With SOGGA, we obtain for AlZn₃Ca₂ [Cm, no. 8] (remark: doubtful: it includes the strain energy of another functional's geometry) a ΔH_f of -0.2 eV per atom.
Calculations on Mn₆SiGeC₂ [I4̄2m, no. 121] with BEEF-vdW (remark: doubtful: it includes the strain energy of another functional's geometry) yield a ΔH_f of -0.2 eV per atom.